r2SCAN+rVV10 gives a t-ZrO2 (101) slab in vacuum (P42/nmc, 5 cation layers) (indexed on a 3.6 × 3.6 × 5.2 Å cell, with 4 × (O replaced by 2 F) on each face per 45 Å² cell) (remark: not checked against measurements; it may have no barrier to the lower form; only metastable) a specific surface energy (mean of both faces, relative to the crystal and free HF and H2O at 0 K) of -0.95 J/m^2, an excess energy over the bulk monoclinic (P21/c) polymorph and free HF and H2O molecules at 0 K of -208.2 meV per cation, a reaction energy relative to the bare film per O replaced by 2 F, consuming HF and releasing H2O (negative if favorable) of -1.709 eV, a ΔE above the lowest-energy configuration found for the same film of 50 meV per cation, a size of the vacuum-level shift from one face to the other of 0.00 eV and an ionisation potential shift relative to the clean slab (measured from the bulk valence band maximum, averaged over the two faces) of 0.62 eV.
r2SCAN+rVV10//rev-vdW-DF2 gives a (11-20) slab of hexagonal NbSi2 (niobium disilicide) (space group P6_422) (outer planes as cut: NbSi2/Nb2Si2/Si2/NbSi2 at depths of 0.0/1.2/1.3/2.4 Å) (remark: not checked against measurements) a specific surface energy of 2.49 J/m^2.
r2SCAN+rVV10 predicts that an M-phase (P21/c) Hf0.5Zr0.5O2 (-101) film with 8 layers of metal ions and vacuum on both sides (Hf and Zr in alternate planes, with 1 × (O replaced by 2 Cl) on each face per 35 Å² cell) (remark: not checked against measurements) has a specific surface energy (mean of both faces, relative to the crystal and free HCl and H2O at 0 K) of 0.70 J/m^2, an excess energy over the bulk monoclinic (P21/c) polymorph and free HCl and H2O molecules at 0 K of 190.5 meV per cation, a reaction energy relative to the bare film per O replaced by 2 Cl, consuming HCl and releasing H2O (negative if favorable) of -2.251 eV, a size of the vacuum-level shift from one face to the other of 0.00 eV and an ionisation potential shift relative to the clean slab (measured from the bulk valence band maximum, averaged over the two faces) of 2.29 eV.
PBEsol on r2SCAN+rVV10 geometries gives a vacuum-separated HfO2 (100) slab containing 6 cation planes and constructed from the non-centrosymmetric orthorhombic structure (space group Pca2_1) (polar axis c, bare) (remark: not checked against measurements) a specific surface energy (mean of both faces) of 1.63 J/m^2, an energy with respect to the bulk monoclinic (P21/c) phase of 489.2 meV per cation, a bulk energy of the parent phase with respect to monoclinic P21/c bulk of 60.0 meV per cation and a size of the vacuum-level shift from one face to the other of 0.00 eV.
PBEsol on r2SCAN+rVV10 geometries gives a self-supporting (112)-cut sheet of tetragonal anatase (I41/amd) TiO2 made up of 6 layers of cations (with 1 HCl taken up on each face per 29 Å² cell) (remark: not checked against measurements) a specific surface energy (mean of both faces, relative to the crystal and free HCl at 0 K) of 0.27 J/m^2 and an integral adsorption energy per HCl, starting from the uncovered film (negative for exothermic uptake) of -1.112 eV.
r2SCAN on r2SCAN+rVV10 geometries predicts that an isolated MgO(110) slab of 12 cation planes built from the B1 (Fm-3m) phase (bare) (remark: not checked against measurements) has a specific surface energy (mean of both faces) of 2.52 J/m^2, an energy relative to the bulk rock salt (Fm-3m) phase of 324.9 meV per cation and a size of the vacuum-level shift from one face to the other of 0.00 eV.
r2SCAN+rVV10//rev-vdW-DF2 gives a (101) slab of tetragonal CuAl2 (copper dialuminide) (space group I4/mcm) (outer planes as cut: Al/Al/Cu/Al at depths of 0.0/1.2/1.5/1.9 Å, axes: 6.0 × 6.0 × 4.9 Å) (remark: not checked against measurements; in this method the crystal is unstable against its neighbouring phases) a specific surface energy (at mid-range chemical potentials) of 1.29 J/m^2.